Calculated properties

Within AM05, Sn3Ge3SeSTe4 (space group Cm, #8) (remark: doubtful: the cells may differ in a second way, such as a distortion that only some of them made, so their differences needn't come from the stated change) is found to have an energy of mixing from Sn3Ge3Se2Te4 and Sn3Ge3S2Te4 in the Cm structure of 1.092 meV/atom.